First-principles data

formula  space group  case  method  small-strain shear modulus [GPa]
Nb  Im-3m  in shear on (110) along [1-10], other stresses relaxed  r²SCAN  60
V-Al compound VAl3  I4/mmm, no. 139  D022 structure, in shear on (010) along [100], other stresses relaxed  r²SCAN  150
Pt2Si  I4/mmm  in shear on (011) along [100], other stresses relaxed  r²SCAN  110
titanium oxide (TiO2)  P42/mnm, no. 136  rutile-type structure, in shear on (001) along [010], other stresses relaxed  r²SCAN  128